monolayer Mo$_{x}$W$_{1-x}$S$_{2}$ (x = 0.25) stacked on monolayer MoTe$_{2}$ by r2SCAN+rVV10 with HSE06 band edges (remark: this method failed a lab check: barrier for holes) -> valence band offset ΔE$_{v}$ (positive if lower in Mo$_{0.25}$W$_{0.75}$S$_{2}$) 0.835 eV
monolayer Sb$_{2}$Te$_{2}$Se stacked on monolayer In2Se3-tet by r2SCAN+rVV10 with HSE06 band edges (remark: this method failed a lab check: barrier for holes) -> valence band offset ΔE$_{v}$ (positive if lower in Sb$_{2}$Te$_{2}$Se) -0.196 eV
MoS2 on WSi2N4 by r2SCAN+rVV10 with HSE06 band edges (remark: this method failed a lab check: barrier for holes) -> valence band offset ΔE$_{v}$ (positive if lower in MoS$_{2}$) 0.526 eV
monolayer PtSe$_{2}$ stacked on monolayer GaGeTe by r2SCAN+rVV10 with HSE06 band edges (remark: this method failed a lab check: barrier for holes) -> valence band offset ΔE$_{v}$ (positive if lower in PtSe$_{2}$) 0.461 eV
monolayer WTeS stacked on monolayer WSeTe by r2SCAN+rVV10 with HSE06 band edges (remark: this method failed a lab check: barrier for holes) -> valence band offset ΔE$_{v}$ (positive if lower in WTeS) 1.28 eV
AlOCl on phosphorene by r2SCAN+rVV10 with HSE06 band edges (remark: this method failed a lab check: barrier for holes) -> valence band offset ΔE$_{v}$ (positive if lower in AlOCl) 3.52 eV
monolayer SbI$_{3}$ stacked on monolayer antimonene by r2SCAN+rVV10 with HSE06 band edges (remark: this method failed a lab check: barrier for holes) -> valence band offset ΔE$_{v}$ (positive if lower in SbI$_{3}$) 1.55 eV
monolayer ZrSe$_{2}$ stacked on monolayer WSeTe by r2SCAN+rVV10 with HSE06 band edges (remark: unreliable, as it has next to no gap; this method failed a lab check: barrier for holes) -> valence band offset ΔE$_{v}$ (positive if lower in ZrSe$_{2}$) 0.957 eV
monolayer PtSe$_{2}$ stacked on monolayer SnS by r2SCAN+rVV10 with HSE06 band edges (remark: this method failed a lab check: barrier for holes) -> valence band offset ΔE$_{v}$ (positive if lower in PtSe$_{2}$) 0.508 eV
BiOBr on SnS2 by r2SCAN+rVV10 with HSE06 band edges (remark: this method failed a lab check: barrier for holes) -> valence band offset ΔE$_{v}$ (positive if lower in BiOBr) 0.569 eV
SnS on Sb2Te3 by r2SCAN+rVV10 with HSE06 band edges (remark: this method failed a lab check: barrier for holes) -> valence band offset ΔE$_{v}$ (positive if lower in SnS) 0.00260 eV
monolayer CdI$_{2}$ stacked on monolayer HfSe$_{2}$ by r2SCAN+rVV10 with HSE06 band edges (remark: this method failed a lab check: barrier for holes) -> valence band offset ΔE$_{v}$ (positive if lower in CdI$_{2}$) 0.798 eV
monolayer HfSeS stacked on monolayer GaGeTe by r2SCAN+rVV10 with HSE06 band edges (remark: this method failed a lab check: barrier for holes) -> valence band offset ΔE$_{v}$ (positive if lower in HfSeS) 0.752 eV
monolayer MoTeSe stacked on monolayer Mo$_{x}$W$_{1-x}$Se$_{2}$ (x = 0.75) by r2SCAN+rVV10 with HSE06 band edges (remark: this method failed a lab check: barrier for holes) -> valence band offset ΔE$_{v}$ (positive if lower in MoTeSe) 0.223 eV
monolayer In2Se3-tet stacked on monolayer WSeS by r2SCAN+rVV10 with HSE06 band edges (remark: this method failed a lab check: barrier for holes) -> valence band offset ΔE$_{v}$ (positive if lower in In$_{2}$Se$_{3}$-tet) -0.422 eV
monolayer MgAl$_{2}$S$_{4}$ stacked on monolayer MoSe$_{2}$ by r2SCAN+rVV10 with HSE06 band edges (remark: this method failed a lab check: barrier for holes) -> valence band offset ΔE$_{v}$ (positive if lower in MgAl$_{2}$S$_{4}$) 0.333 eV
MoSeTe on Mo0.5W0.5Te2 by r2SCAN+rVV10 with HSE06 band edges (remark: this method failed a lab check: barrier for holes) -> valence band offset ΔE$_{v}$ (positive if lower in MoSeTe) 0.101 eV
MoSe2 on Sb2Te3 by r2SCAN+rVV10 with HSE06 band edges (remark: this method failed a lab check: barrier for holes) -> valence band offset ΔE$_{v}$ (positive if lower in MoSe$_{2}$) 0.443 eV
monolayer MoSTe stacked on monolayer PtSTe by r2SCAN+rVV10 with HSE06 band edges (remark: this method failed a lab check: barrier for holes) -> valence band offset ΔE$_{v}$ (positive if lower in MoSTe) -0.129 eV
monolayer Mg(OH)$_{2}$ stacked on monolayer PdSe$_{2}$ by r2SCAN+rVV10 with HSE06 band edges (remark: this method failed a lab check: barrier for holes) -> valence band offset ΔE$_{v}$ (positive if lower in Mg(OH)$_{2}$) -0.204 eV
MgCl2 on SnSe2 by r2SCAN+rVV10 with HSE06 band edges (remark: this method failed a lab check: barrier for holes) -> valence band offset ΔE$_{v}$ (positive if lower in MgCl$_{2}$) 2.70 eV
monolayer WSeTe stacked on monolayer WSe$_{2}$ by r2SCAN+rVV10 with HSE06 band edges (remark: this method failed a lab check: barrier for holes) -> valence band offset ΔE$_{v}$ (positive if lower in WSeTe) -0.539 eV
monolayer AlOCl stacked on monolayer Bi$_{2}$Se$_{3}$ by r2SCAN+rVV10 with HSE06 band edges (remark: this method failed a lab check: barrier for holes) -> valence band offset ΔE$_{v}$ (positive if lower in AlOCl) 2.58 eV
monolayer WTeS stacked on monolayer WSe$_{2}$ by r2SCAN+rVV10 with HSE06 band edges (remark: this method failed a lab check: barrier for holes) -> valence band offset ΔE$_{v}$ (positive if lower in WTeS) 0.768 eV
monolayer In2Se3-tet stacked on monolayer MgPSe$_{3}$ by r2SCAN+rVV10 with HSE06 band edges (remark: this method failed a lab check: barrier for holes) -> valence band offset ΔE$_{v}$ (positive if lower in In$_{2}$Se$_{3}$-tet) -1.10 eV
monolayer MoTeS stacked on monolayer HfNI by r2SCAN+rVV10 with HSE06 band edges (remark: this method failed a lab check: barrier for holes) -> valence band offset ΔE$_{v}$ (positive if lower in MoTeS) 0.981 eV
monolayer PtSe$_{2}$ stacked on monolayer GeSe by r2SCAN+rVV10 with HSE06 band edges (remark: this method failed a lab check: barrier for holes) -> valence band offset ΔE$_{v}$ (positive if lower in PtSe$_{2}$) 0.699 eV
monolayer ZrNBr stacked on monolayer PbI$_{2}$ by r2SCAN+rVV10 with HSE06 band edges (remark: this method failed a lab check: barrier for holes) -> valence band offset ΔE$_{v}$ (positive if lower in ZrNBr) 0.216 eV
MoSi2N4 on GaS by r2SCAN+rVV10 with HSE06 band edges (remark: this method failed a lab check: barrier for holes) -> valence band offset ΔE$_{v}$ (positive if lower in MoSi$_{2}$N$_{4}$) -0.842 eV
monolayer SnS stacked on monolayer PdS$_{2}$ by r2SCAN+rVV10 with HSE06 band edges (remark: this method failed a lab check: barrier for holes) -> valence band offset ΔE$_{v}$ (positive if lower in SnS) -0.990 eV
monolayer WTeSe stacked on monolayer MoSTe by r2SCAN+rVV10 with HSE06 band edges (remark: this method failed a lab check: barrier for holes) -> valence band offset ΔE$_{v}$ (positive if lower in WTeSe) 0.592 eV
PtSSe on HgI2 by r2SCAN+rVV10 with HSE06 band edges (remark: this method failed a lab check: barrier for holes) -> valence band offset ΔE$_{v}$ (positive if lower in PtSSe) -0.443 eV